## cleavage of hydrogen from surface-bound SiH3Br, with SiH2Br and H both staying adsorbed, on C54-TiSi2(111) terminated by silicon
harmonic transition-state theory on rev-vdW-DF2 results
remark: this method missed its lab check on barriers; the saddle is mainly another motion than the bond's breaking
log10 of the backward rate constant in s⁻¹ (300 °C, per site at unit coverages): 6.2
log10 of the reaction probability per collision from the gas (300 °C): -1.8

## InGaZnO4 (amorphous, low density, 4.75 g/cm³), O atom (bonded to 1 Ga and 2 Zn at 1.81 to 1.92 Å), defect-free, quenched sample 5
HSE06 on r2SCAN geometries results
remark: such values missed their lab check; a learned potential made the glass
quadrupole coupling C_Q of ¹⁷O: 6.25 MHz